First-principles data

orthorhombic AlSiO2N (Pca21) was studied in r2SCAN meta-GGA, where its calculated band-gap energy equals 3.71 eV. orthorhombic Nb2LaO6 (Pmma) was studied in r2SCAN, from the optical spectrum, where its free-carrier plasma energy equals 2.68 eV.